According to GGA-PBEsol, nickel incorporated on the silver sublattice in CsAgO [#139] (1 in every 12 substituted) has a total spin moment ms of the cell of 1 μ_B and a largest atomic spin magnetic moment of 0.759 μ_B.
At the BEEF-vdW level, a neutral Ti vacancy (site 1 of 2) in Ti2PdSi2 [C2/m] (30-atom cell) shows a density of electronic states g(E) within roughly 0.4 eV on either side of the Fermi level of 0.632 states/eV per atom.
According to GGA-PBEsol, the (101) surface of CaNi4Sn2 [I4/mcm] (10.9 Å film) has a work function Φ of 4.03 eV.
At the HSE level, Zn substituting for Ag in Ba5Ag2Sn [Fmmm] (1 in 8) shows a density of electronic states g(E) within roughly 0.4 eV on either side of the Fermi level of 0.791 states/eV per atom.
At the BLYP+D3 level, Zn7S2Te5 [R3m] shows a calculated widest band gap in the vicinity of the Fermi level of 0.498 eV and a calculated energy gap between occupied and unoccupied states of 0.498 eV.
According to mBEEF, a neutral indium monovacancy in ScPd2In2 [#164] (30-atom supercell, referenced to the pure elements) (remark: doubtful: it includes the strain energy of another functional's geometry) has a ΔEf of 2.43 eV.
At the HSE level, the (100) surface of Rh2PdSi2 [P4/mbm] (13.8 Å film) shows a calculated Eg of 0.00 eV.
According to r²SCAN, the (0 1 0) HfGeN2O surface [#9] (12.3 Å slab) has a calculated Eg of 2.34 eV.
According to WC, bismuth incorporated on the silicon sublattice in HP3-SiS2 (1 in every 16 substituted) (remark: doubtful: it includes the strain energy of another functional's geometry) has a substitution energy of 2.65 eV.
At the HSE06+D3(BJ) level, a sheet of AsP3 [Pm] (2 layers) shows a calculated minimum direct energy gap of 1.865 eV.
At the GGA-PBEsol level, Cu2O3 [#43] shows a formation energy from the elements of -0.45 eV atom⁻¹.
At the r²SCAN level, Y substituting for Hf (site 3 of 3) in Hf5TiC6 [P4/mmm] (1 in 20) shows a substitution energy of 2.36 eV.
At the r²SCAN level, lead incorporated on the arsenic sublattice (5-fold site) in Ca2Ni3As4 [#99] (1 in every 16 substituted) shows a density of electronic states g(E) within roughly 0.4 eV on either side of the Fermi level of 0.486 states/eV per atom.
According to optB88-vdW, silver incorporated on the gold sublattice in CaAu2Zn2Ga2 [#166] (25% Ag-doped) has a density of electronic states g(E) within roughly 0.4 eV on either side of the Fermi level of 0.374 states/eV per atom.
At the HISS level, the (0 0 1) ScFe4Si2 surface [#136] (3.7 Å slab) shows a largest atomic spin magnetic moment of 3.113 μ_B.
At the HSE level, oxygen incorporated on the carbon sublattice in La3Rh2C2N3 [#139] (1 in every 10 substituted) shows a density of electronic states g(E) within roughly 0.4 eV on either side of the Fermi level of 0.199 states/eV per atom.
At the GGA-PBEsol level, the (0 1 0) Cu2SiTe3 surface [#43] (12.5 Å slab) shows a mean NN distance of 2.517 Å, a film thickness t from the outermost nuclear positions of 10.53 Å and a shortest nearest-neighbor distance of 2.473 Å.
According to PET-OMat-S (machine-learned potential), germanium incorporated on the silicon sublattice (4-fold site) in IrNiSi4 [#166] (1 in every 16 substituted) has a substitution energy of 0.53 eV.
According to r²SCAN+D3(BJ), Sr2TeBr2 [P-3m1] has a lattice parameter a of 4.830 Å and a cell length c of 8.694 Å.
According to GGA-PBEsol, InAu2Sb [#166] has a formation energy from the elements of -0.08 eV atom⁻¹.
According to r²SCAN, a neutral Sr interstitial in SrMgPd2Ga [I-4m2] (25-atom cell, from the pure elements) has a ΔEf of 2.59 eV.
According to LDA, the (0 0 1) KInS surface [#63] (6.0 Å slab) has an IP of 4.10 eV.
According to r²SCAN, selenium incorporated on the carbon sublattice in V2AlC MAX phase (1 in every 8 substituted) has a density of electronic states g(E) within roughly 0.4 eV on either side of the Fermi level of 0.621 states/eV per atom.
At the vdW-DF-C09 level, the (11-20) Ta3WC3 surface [#160] (7.7 Å slab) (remark: doubtful: it includes the strain energy of another functional's geometry) shows a surface energy σ of 3.86 J/m2.
At the r²SCAN level, the (110) surface of CrRh [P4/mmm] (9.2 Å film) (remark: doubtful: the reference from which the result counts may be unsound) shows a surface energy σ of 1.60 J/m2.
At the HSE06+D3 level, HfSHBr [#160] shows a lattice parameter a of 3.496 Å, a cell length c of 20.07 Å, a ρ of 6.835 g/cm³, a mean NN distance of 2.320 Å and an average distance from S to its 6 nearest neighbors of 2.582 Å.
At the GGA-PBEsol level, Ni substituting for In in hexagonal InGaO3 [P63/mmc] (1 in 6) shows a total spin moment ms of the cell of 1 μ_B and a largest atomic spin magnetic moment of 0.744 μ_B.
At the MVS level, CaMgZn2Al [#119] shows a density of electronic states g(E) within roughly 0.2 eV on either side of the Fermi level of 0.450 states/eV per atom.
According to PET-OMat-S (machine-learned potential), UWC2 [#62] has a formation energy from the elements of -0.39 eV atom⁻¹.
At the r²SCAN level, the (1 1 0) V3GaC surface [#63] (8.5 Å slab) shows a density of electronic states g(E) within roughly 0.2 eV on either side of the Fermi level of 0.731 states/eV per atom.
At the SOGGA level, ordered ZnSe0.5Te0.5 [#122] shows a calculated Eg of 1.02 eV. Experiment gives ZnSe0.5Te0.5 (alloy, F-43m) a band gap of 2.12 eV.
According to LDA, gallium incorporated on the germanium sublattice in a sheet of AlGeTe3 (1 in every 4 substituted) has a work function Φ of 5.24 eV.